HgYKSe3 (Cmcm, No. 63) / r2SCAN+rVV10 / average Bader volume per K atom: 21.7 Å³ / average Bader volume per Y atom: 15.2 Å³ / average Bader volume per Hg atom: 24.0 Å³ / average Bader volume per Se atom: 35.7 Å³
EuNaO2 (C2/c, No. 15) / DFT-r2SCAN / average Bader volume per Na atom: 8.6 Å³ / average Bader volume per Eu atom: 15.4 Å³ / average Bader volume per O atom: 16.8 Å³
AlZnCu2 (Pmm2, No. 25) / DFT-r2SCAN / average Bader volume per Cu atom: 14.7 Å³ / average Bader volume per Zn atom: 12.8 Å³ / average Bader volume per Al atom: 8.7 Å³
Y4SnCBi (Cmcm, No. 63) / DFT-r2SCAN / average Bader volume per Y atom: 17.5 Å³ / average Bader volume per Sn atom: 48.7 Å³ / average Bader volume per C atom: 18.4 Å³ / average Bader volume per Bi atom: 47.9 Å³
La2AuC2 (C2/c) / DFT-r2SCAN / average Bader volume per La atom: 22.1 Å³ / average Bader volume per Au atom: 35.0 Å³ / average Bader volume per C atom: 15.0 Å³
Ni4ErAs2 (P4_2/mnm, No. 136) / DFT-r2SCAN / average Bader volume per Er atom: 14.4 Å³ / average Bader volume per Ni atom: 11.8 Å³ / average Bader volume per As atom: 17.1 Å³
NbRhCoO6 (P4_2nm, No. 102) / r2SCAN+U / average Bader volume per Co atom: 7.1 Å³ / average Bader volume per Rh atom: 10.8 Å³ / average Bader volume per Nb atom: 8.9 Å³ / average Bader volume per O atom: 11.0 Å³
TaInSe2 (P-6m2, No. 187) / DFT-r2SCAN / average Bader volume per In atom: 30.2 Å³ / average Bader volume per Ta atom: 14.1 Å³ / average Bader volume per Se atom: 25.6 Å³
Al3ZnPt4La2 (P-4m2, No. 115) / DFT-r2SCAN / average Bader volume per La atom: 21.2 Å³ / average Bader volume per Pt atom: 29.2 Å³ / average Bader volume per Zn atom: 13.8 Å³ / average Bader volume per Al atom: 7.3 Å³
MgV2O6 (magnesium metavanadate) (Amm2, No. 38) / DFT-r2SCAN / average Bader volume per Mg atom: 5.1 Å³ / average Bader volume per V atom: 7.0 Å³ / average Bader volume per O atom: 17.8 Å³
ZnCu3Cs2F12 (R-3m, No. 166) / DFT-r2SCAN / average Bader volume per Cs atom: 36.4 Å³ / average Bader volume per Cu atom: 7.3 Å³ / average Bader volume per Zn atom: 8.3 Å³ / average Bader volume per F atom: 13.7 Å³
InNi6Lu13 (R-3m, No. 166) / DFT-r2SCAN / average Bader volume per Lu atom: 19.9 Å³ / average Bader volume per Ni atom: 23.7 Å³ / average Bader volume per In atom: 39.1 Å³
Sn4NiY2 (Amm2, No. 38) / DFT-r2SCAN / average Bader volume per Y atom: 17.4 Å³ / average Bader volume per Ni atom: 16.4 Å³ / average Bader volume per Sn atom: 29.0 Å³
BiZn4Au3Sr2 (P-4m2, No. 115) / DFT-r2SCAN / average Bader volume per Sr atom: 19.8 Å³ / average Bader volume per Au atom: 29.1 Å³ / average Bader volume per Zn atom: 16.9 Å³ / average Bader volume per Bi atom: 30.3 Å³
Ta3Cu2S6 (Cmc2_1, No. 36) / DFT-r2SCAN / average Bader volume per Cu atom: 13.4 Å³ / average Bader volume per Ta atom: 13.2 Å³ / average Bader volume per S atom: 20.7 Å³
C21H15FO (C2) / r2SCAN+rVV10 / average Bader volume per C atom: 10.7 Å³ / average Bader volume per H atom: 6.3 Å³ / average Bader volume per O atom: 15.8 Å³ / average Bader volume per F atom: 16.9 Å³
Tl2GeTe3O12 (R-3m, No. 166) / DFT-r2SCAN / average Bader volume per Tl atom: 29.6 Å³ / average Bader volume per Ge atom: 5.9 Å³ / average Bader volume per Te atom: 8.4 Å³ / average Bader volume per O atom: 13.3 Å³
NiHg2Rb3Cl9 (P-3m1, No. 164) / r2SCAN+U+rVV10 / average Bader volume per Rb atom: 28.7 Å³ / average Bader volume per Hg atom: 18.6 Å³ / average Bader volume per Ni atom: 10.2 Å³ / average Bader volume per Cl atom: 29.5 Å³
ScSb (scandium monoantimonide) (Pm-3m, No. 221) / DFT-r2SCAN / average Bader volume per Sc atom: 13.0 Å³ / average Bader volume per Sb atom: 34.5 Å³
Rh3Ni4Co2 (P-1, No. 2) / DFT-r2SCAN / average Bader volume per Co atom: 10.4 Å³ / average Bader volume per Ni atom: 10.7 Å³ / average Bader volume per Rh atom: 14.5 Å³
Hf2Ru3Ir3 (Pmmm) / DFT-r2SCAN / average Bader volume per Hf atom: 11.2 Å³ / average Bader volume per Ru atom: 15.4 Å³ / average Bader volume per Ir atom: 17.7 Å³
BiEuO2F (P2_1/m, No. 11) / DFT-r2SCAN / average Bader volume per Eu atom: 17.7 Å³ / average Bader volume per Bi atom: 27.1 Å³ / average Bader volume per O atom: 15.5 Å³ / average Bader volume per F atom: 17.0 Å³
In2RhCaBa (P4/mmm, No. 123) / DFT-r2SCAN / average Bader volume per Ba atom: 32.7 Å³ / average Bader volume per Ca atom: 16.3 Å³ / average Bader volume per Rh atom: 27.5 Å³ / average Bader volume per In atom: 35.3 Å³
GaZnPt (Cm, No. 8) / DFT-r2SCAN / average Bader volume per Pt atom: 23.1 Å³ / average Bader volume per Zn atom: 13.1 Å³ / average Bader volume per Ga atom: 14.2 Å³
Y2Ir3PtGe4 (P-4m2) / DFT-r2SCAN / average Bader volume per Y atom: 15.1 Å³ / average Bader volume per Ir atom: 22.8 Å³ / average Bader volume per Pt atom: 21.3 Å³ / average Bader volume per Ge atom: 14.6 Å³
CsH2F (Pmmn) / r2SCAN+rVV10 / average Bader volume per Cs atom: 35.2 Å³ / average Bader volume per H atom: 9.2 Å³ / average Bader volume per F atom: 18.8 Å³
Sr2GaPaO6 (P21/c) / DFT-r2SCAN / average Bader volume per Sr atom: 16.4 Å³ / average Bader volume per Ga atom: 7.1 Å³ / average Bader volume per Pa atom: 15.1 Å³ / average Bader volume per O atom: 13.8 Å³
Rb4Ta2S11 (Pca21) / r2SCAN+rVV10 / average Bader volume per Rb atom: 27.7 Å³ / average Bader volume per Ta atom: 11.9 Å³ / average Bader volume per S atom: 29.7 Å³
K6ZnP5 (Pmmn) / r2SCAN+rVV10 / average Bader volume per K atom: 23.4 Å³ / average Bader volume per Zn atom: 18.7 Å³ / average Bader volume per P atom: 37.1 Å³
Ho4Rh7Ge6 (Im-3m) / DFT-r2SCAN / average Bader volume per Ho atom: 14.5 Å³ / average Bader volume per Rh atom: 18.2 Å³ / average Bader volume per Ge atom: 17.0 Å³
AlPO4 (P63mc) / DFT-r2SCAN / average Bader volume per Al atom: 3.5 Å³ / average Bader volume per P atom: 2.6 Å³ / average Bader volume per O atom: 18.8 Å³
Ga2Cu2MgCa (P-3m1, No. 164) / DFT-r2SCAN / average Bader volume per Ca atom: 14.9 Å³ / average Bader volume per Mg atom: 5.7 Å³ / average Bader volume per Cu atom: 20.6 Å³ / average Bader volume per Ga atom: 23.6 Å³